First-principles data

* bare Pt(111), one impact of a neutral 6.8 eV Xe atom, incident at 45° from the normal, on a line that passes 1.34 Å from Pt at the top and 1.03 Å from Pt at the top, slab at 0 K, depths below the host's highest atom, negative above it: r2SCAN molecular dynamics (remark: one trajectory, not a mean) kinetic energy of the projectile at t = 133.1 fs 2.96 eV, kinetic energy of the projectile at t = 193.1 fs 3.29 eV, kinetic energy of the projectile at t = 250.3 fs 3.65 eV, kinetic energy of the projectile at t = 278.4 fs 3.62 eV, kinetic energy of the projectile at t = 335.1 fs 3.54 eV
* the W vacancy on bcc W(310), ideal cut: PBEsol (remark: the same calculation in r2SCAN missed its lab check on pure metals' adatoms) energy barrier to migration parallel to [001] 2.09 eV, activation energy Q for diffusion in the [001] direction, including formation and migration 2.38 eV, migration barrier across [001] 2.75 eV, defect formation energy plus migration barrier across [001] 3.04 eV
* gaseous AsH(OMe), name: hydrido(methoxo)arsenic: ωB97M-V without VV10//ωB97X-D3(BJ) (remark: not checked against measurements) mean static electronic polarizability ⟨α⟩ 7.57 Å^3
* gaseous PtClI(CO)2: ωB97X-D3(BJ) molecular dipole moment 4.95 D
* gas-phase ion-pair formation e⁻ + ZrCl(OMe)3 → Zr(OMe)3⁺ + Cl⁻ + e⁻: r2SCAN-D4//ωB97X-D3(BJ) (remark: not checked against measurements) thermochemical threshold at 0 K 7.46 eV
* a-Si3N4 surface bearing 4.3 NH2 groups and 4.3 NH groups per nm², inhibitor layer of ethanol (bound by EtOH → C2H5O* + H*, opening a bond of the surface), supercell area of 1.16 nm²: optB88-vdW//r2SCAN+rVV10 (remark: r2SCAN+rVV10 missed its lab check on layers' densities and losses; one patch of a glass that a learned potential made; sensitive to the site; the slab has a lower form; this layer may not form) reaction energy per added molecule from 0 to 0.9 per nm² -1.88 eV
* the aqueous cleavage of the Si-N bond of Si(NH2)3-N(CH3)2 (a cluster model of SiCN) by acid hydrolysis with H3O⁺, 3 further explicit waters, etchant at 1 mol/L, associative path: LC-ωPBE-D3(BJ)/SMD//B3LYP-D4 (remark: this method missed its lab check; the change with temperature is unreliable; probably overstates the barrier, as another protonated group would leave first; ωB97M-V's Si-N barriers are far below those from measured etch rates) log10(k_Eyring/s⁻¹) per bond at 80 °C with 1 mol/L etchant 7.2, log10(k_Eyring/s⁻¹) per bond at 160 °C with 1 mol/L etchant 8.3
* gas-phase dissociative ionization e⁻ + GaH2(OMe) → GaH(OMe)⁺ + H + 2 e⁻: PBE0-D3(BJ)//ωB97X-D3(BJ) (remark: not checked against measurements) thermochemical threshold at 0 K 10.34 eV
* H/Si0.5Ge0.5(100)-(2×1) with two H per dimer (one on each atom), band of the Si-H stretch of SiH bonded to two Ge and Si (one mode per cell) at the reacting site after the step Si-H* + Hf(NMe2)4 → Si-Hf(NMe2)3* + HNMe2, simulation cell of 1.2 nm²: PBEsol (remark: one random arrangement of the alloy; the product may have lower forms) mean length of the bonds involved in the stretch 1.510 angstrom
* structurally rearranged fluorine-bearing amorphous HfO2 that has adsorbed 1.7 HF molecules per square nanometer, removal of one surface atom as H2O(g), cell area 1.20 nm²: RPBE//r2SCAN+rVV10 (remark: not checked against measurements; a rebuilt layer, which a real surface needn't reach; an upper bound; one patch of a glass that a learned potential made) lowest-energy removal cost among the sites examined, any ligands taken off the surface 0.69 eV
* fcc Rh Σ99 [1-10](557) symmetric tilt grain boundary: RPBE (remark: the same calculation in r2SCAN missed its lab check) specific grain boundary energy 1.086 J/m2
* Mo (Im-3m), free-standing 1.18 nm thick (111) film, 13 atomic layers: r²SCAN density of states at the Fermi level 0.629 states/(eV atom)
* asymmetric 48.2° grain boundary (5 -7 1)/(-1 -1 1) (Σ15) in CsCl-type NiAl: r2SCAN + Landauer transport (remark: this method missed its lab check on pure metals' clean boundaries) area-specific resistance 0.851 fΩ m², average probability that an electron coming from the (5 -7 1) grain is reflected 46.0 %, average probability that an electron coming from the (-1 -1 1) grain is reflected 48.6 %, Landauer G/A 0.5558 ×10¹⁵ S/m²
* nonpolar Pbcn HfO2 with cation-site fractions of 12.5% Mo and 6.25% compensating vacancies, zero stress, one Hf26Mo4O64 special quasirandom structure (SQS): r2SCAN+rVV10 average Bader charge of Mo 2.86 e, average Bader charge of Hf 2.73 e, average Bader charge of O -1.29 e
* amorphous In-Ga oxide (In:Ga = 1:1), O atom (bonded to 1 In and 2 Ga; 3.19 Å from the defect) at interstitial H (charge -1; as H on metal; nearest metals In at 1.8 Å, Ga at 2.1 Å, In at 2.3 Å, Ga at 3.3 Å and In at 3.4 Å): LAK on r2SCAN geometries (remark: such values missed their lab check; a learned potential made the glass; usually not the lowest form at this charge) ¹⁷O NMR quadrupolar coupling parameter C_Q 4.84 MHz
* SnCl4 + CH3OH → Sn(CH3O)Cl3 + HCl (gas-phase protonolysis): ωB97X-D3(BJ) activation entropy at 298 K and 1 bar relative to the separated reactants on the singlet surface -146.3 J/(mol K), ΔE_ZPE (singlet TS minus separated reactants) -8.6 kJ mol⁻¹